First-principles data

BaZnOS (Cmcm) was studied in r2SCAN, where its rms vibrational amplitude of Ba in the a direction at 298 K equals 0.089 Å, its √⟨u_b²⟩ of Ba at 298 K equals 0.096 Å, its root-mean-square displacement of barium along the c axis at 298 K equals 0.091 Å, its rms vibrational amplitude of Zn in the a direction at 298 K equals 0.088 Å, its √⟨u_b²⟩ of Zn at 298 K equals 0.085 Å and its root-mean-square displacement of zinc along the c axis at 298 K equals 0.085 Å.
La4O4Se2S (Amm2) was studied in r2SCAN, where its rms vibrational amplitude of Se in the a direction at 298 K equals 0.141 Å, its √⟨u_b²⟩ of Se at 298 K equals 0.089 Å, its root-mean-square displacement of selenium along the c axis at 298 K equals 0.093 Å, its rms vibrational amplitude of S in the a direction at 298 K equals 0.121 Å, its √⟨u_b²⟩ of S at 298 K equals 0.110 Å and its root-mean-square displacement of sulfur along the c axis at 298 K equals 0.101 Å.
SrCaMgSbAs (Cmc2_1) was studied in r2SCAN+rVV10, where its rms vibrational amplitude of Mg in the a direction at 298 K equals 0.097 Å, its √⟨u_b²⟩ of Mg at 298 K equals 0.101 Å, its root-mean-square displacement of magnesium along the c axis at 298 K equals 0.114 Å, its rms vibrational amplitude of Sb in the a direction at 298 K equals 0.090 Å, its √⟨u_b²⟩ of Sb at 298 K equals 0.097 Å and its root-mean-square displacement of antimony along the c axis at 298 K equals 0.096 Å.
Within r2SCAN, LiSr2Fe2N3 (C2/c) is found to have an rms vibrational amplitude of Li in the a direction at 298 K of 0.116 Å, a √⟨u_b²⟩ of Li at 298 K of 0.126 Å, a root-mean-square displacement of lithium along the c axis at 298 K of 0.107 Å, an rms vibrational amplitude of Sr in the a direction at 298 K of 0.087 Å, a √⟨u_b²⟩ of Sr at 298 K of 0.080 Å and a root-mean-square displacement of strontium along the c axis at 298 K of 0.086 Å.
Within r2SCAN, TiRhAs (Pnma) is found to have an rms vibrational amplitude of Ti in the a direction at 298 K of 0.069 Å, a √⟨u_b²⟩ of Ti at 298 K of 0.078 Å, a root-mean-square displacement of titanium along the c axis at 298 K of 0.071 Å, an rms vibrational amplitude of Rh in the a direction at 298 K of 0.068 Å, a √⟨u_b²⟩ of Rh at 298 K of 0.068 Å and a root-mean-square displacement of rhodium along the c axis at 298 K of 0.069 Å.
Within r2SCAN+rVV10, H3O2 (C2/c) is found to have an rms vibrational amplitude of H in the a direction at 298 K of 0.226 Å, a √⟨u_b²⟩ of H at 298 K of 0.234 Å, a root-mean-square displacement of hydrogen along the c axis at 298 K of 0.204 Å, an rms vibrational amplitude of O in the a direction at 298 K of 0.200 Å, a √⟨u_b²⟩ of O at 298 K of 0.215 Å and a root-mean-square displacement of oxygen along the c axis at 298 K of 0.176 Å.
Within r2SCAN+U, Sr2FeAlO6 (P4/mmm) is found to have a root-mean-square displacement of oxygen along the c axis at 298 K of 0.078 Å and an rms vibrational amplitude of oxygen in a direction perpendicular to c at 298 K of 0.080 Å.
Within r2SCAN, Cu3Si (I4/mmm) is found to have a root-mean-square displacement of copper along the c axis at 298 K of 0.083 Å, an rms vibrational amplitude of copper in a direction perpendicular to c at 298 K of 0.083 Å, a root-mean-square displacement of silicon along the c axis at 298 K of 0.080 Å and an rms vibrational amplitude of silicon in a direction perpendicular to c at 298 K of 0.079 Å.
Within r2SCAN, Ag2AlBO4 (I-4) is found to have a root-mean-square displacement of silver along the c axis at 298 K of 0.125 Å, an rms vibrational amplitude of silver in a direction perpendicular to c at 298 K of 0.104 Å, a root-mean-square displacement of aluminum along the c axis at 298 K of 0.073 Å, an rms vibrational amplitude of aluminum in a direction perpendicular to c at 298 K of 0.070 Å, a root-mean-square displacement of boron along the c axis at 298 K of 0.078 Å and an rms vibrational amplitude of boron in a direction perpendicular to c at 298 K of 0.074 Å.
YCrTeO6 (P-31c) was studied in r2SCAN+U, where its root-mean-square displacement of oxygen along the c axis at 298 K equals 0.079 Å and its rms vibrational amplitude of oxygen in a direction perpendicular to c at 298 K equals 0.074 Å.
NiScF5 (C2/c) was studied in r2SCAN+U, where its rms vibrational amplitude of F in the a direction at 298 K equals 0.117 Å, its √⟨u_b²⟩ of F at 298 K equals 0.114 Å and its root-mean-square displacement of fluorine along the c axis at 298 K equals 0.122 Å.
VO2(A) (P4/ncc) was studied in r2SCAN+U, where its root-mean-square displacement of vanadium along the c axis at 298 K equals 0.059 Å, its rms vibrational amplitude of vanadium in a direction perpendicular to c at 298 K equals 0.065 Å, its root-mean-square displacement of oxygen along the c axis at 298 K equals 0.082 Å and its rms vibrational amplitude of oxygen in a direction perpendicular to c at 298 K equals 0.083 Å.
Sr7H12Cl2 (P-6) was studied in r2SCAN, where its root-mean-square displacement of strontium along the c axis at 298 K equals 0.093 Å, its rms vibrational amplitude of strontium in a direction perpendicular to c at 298 K equals 0.095 Å, its root-mean-square displacement of hydrogen along the c axis at 298 K equals 0.162 Å, its rms vibrational amplitude of hydrogen in a direction perpendicular to c at 298 K equals 0.161 Å, its root-mean-square displacement of chlorine along the c axis at 298 K equals 0.106 Å and its rms vibrational amplitude of chlorine in a direction perpendicular to c at 298 K equals 0.115 Å.
RuSbO4 (P2_1/c) was studied in r2SCAN, where its rms vibrational amplitude of Ru in the a direction at 298 K equals 0.048 Å, its √⟨u_b²⟩ of Ru at 298 K equals 0.051 Å, its root-mean-square displacement of ruthenium along the c axis at 298 K equals 0.049 Å, its rms vibrational amplitude of Sb in the a direction at 298 K equals 0.050 Å, its √⟨u_b²⟩ of Sb at 298 K equals 0.051 Å and its root-mean-square displacement of antimony along the c axis at 298 K equals 0.049 Å.
BaSr2As4 (Fdd2) was studied in r2SCAN+rVV10, where its rms vibrational amplitude of Ba in the a direction at 298 K equals 0.109 Å, its √⟨u_b²⟩ of Ba at 298 K equals 0.116 Å, its root-mean-square displacement of barium along the c axis at 298 K equals 0.089 Å, its rms vibrational amplitude of Sr in the a direction at 298 K equals 0.109 Å, its √⟨u_b²⟩ of Sr at 298 K equals 0.099 Å and its root-mean-square displacement of strontium along the c axis at 298 K equals 0.120 Å.
Within r2SCAN, Sr7Ru4O19 (C2/m) is found to have an rms vibrational amplitude of Sr in the a direction at 298 K of 0.090 Å, a √⟨u_b²⟩ of Sr at 298 K of 0.096 Å, a root-mean-square displacement of strontium along the c axis at 298 K of 0.084 Å, an rms vibrational amplitude of Ru in the a direction at 298 K of 0.062 Å, a √⟨u_b²⟩ of Ru at 298 K of 0.066 Å and a root-mean-square displacement of ruthenium along the c axis at 298 K of 0.064 Å.
Ti2Ge3Si (Pmma) was studied in r2SCAN, where its rms vibrational amplitude of Ti in the a direction at 298 K equals 0.064 Å, its √⟨u_b²⟩ of Ti at 298 K equals 0.063 Å, its root-mean-square displacement of titanium along the c axis at 298 K equals 0.066 Å, its rms vibrational amplitude of Ge in the a direction at 298 K equals 0.064 Å, its √⟨u_b²⟩ of Ge at 298 K equals 0.069 Å and its root-mean-square displacement of germanium along the c axis at 298 K equals 0.081 Å.
Within r2SCAN, FeCoAl12 (Amm2) is found to have an rms vibrational amplitude of Fe in the a direction at 298 K of 0.068 Å, a √⟨u_b²⟩ of Fe at 298 K of 0.068 Å, a root-mean-square displacement of iron along the c axis at 298 K of 0.063 Å, an rms vibrational amplitude of Co in the a direction at 298 K of 0.071 Å, a √⟨u_b²⟩ of Co at 298 K of 0.072 Å and a root-mean-square displacement of cobalt along the c axis at 298 K of 0.068 Å.
Cr2(CN2)3 (R-3c) was studied in r2SCAN, where its root-mean-square displacement of chromium along the c axis at 298 K equals 0.059 Å, its rms vibrational amplitude of chromium in a direction perpendicular to c at 298 K equals 0.072 Å, its root-mean-square displacement of carbon along the c axis at 298 K equals 0.069 Å, its rms vibrational amplitude of carbon in a direction perpendicular to c at 298 K equals 0.084 Å, its root-mean-square displacement of nitrogen along the c axis at 298 K equals 0.071 Å and its rms vibrational amplitude of nitrogen in a direction perpendicular to c at 298 K equals 0.094 Å.
Within r2SCAN, Ba2Ru7O18 (P-1) is found to have an rms vibrational amplitude of Ba in the a direction at 298 K of 0.083 Å, a √⟨u_b²⟩ of Ba at 298 K of 0.087 Å, a root-mean-square displacement of barium along the c axis at 298 K of 0.099 Å, an rms vibrational amplitude of Ru in the a direction at 298 K of 0.056 Å, a √⟨u_b²⟩ of Ru at 298 K of 0.056 Å and a root-mean-square displacement of ruthenium along the c axis at 298 K of 0.057 Å.
ZnIrSbO6 (P4_2nm) was studied in r2SCAN, where its root-mean-square displacement of oxygen along the c axis at 298 K equals 0.063 Å and its rms vibrational amplitude of oxygen in a direction perpendicular to c at 298 K equals 0.077 Å.
Within r2SCAN+rVV10, CuAlBr4 (P-42c) is found to have a root-mean-square displacement of copper along the c axis at 298 K of 0.183 Å, an rms vibrational amplitude of copper in a direction perpendicular to c at 298 K of 0.181 Å, a root-mean-square displacement of aluminum along the c axis at 298 K of 0.134 Å, an rms vibrational amplitude of aluminum in a direction perpendicular to c at 298 K of 0.142 Å, a root-mean-square displacement of bromine along the c axis at 298 K of 0.165 Å and an rms vibrational amplitude of bromine in a direction perpendicular to c at 298 K of 0.159 Å.
Within r2SCAN, SrSF (Cmce) is found to have an rms vibrational amplitude of F in the a direction at 298 K of 0.110 Å, a √⟨u_b²⟩ of F at 298 K of 0.106 Å and a root-mean-square displacement of fluorine along the c axis at 298 K of 0.107 Å.
Sc3Ni4Si4 (Immm) was studied in r2SCAN, where its rms vibrational amplitude of Sc in the a direction at 298 K equals 0.070 Å, its √⟨u_b²⟩ of Sc at 298 K equals 0.078 Å, its root-mean-square displacement of scandium along the c axis at 298 K equals 0.066 Å, its rms vibrational amplitude of Ni in the a direction at 298 K equals 0.072 Å, its √⟨u_b²⟩ of Ni at 298 K equals 0.063 Å and its root-mean-square displacement of nickel along the c axis at 298 K equals 0.072 Å.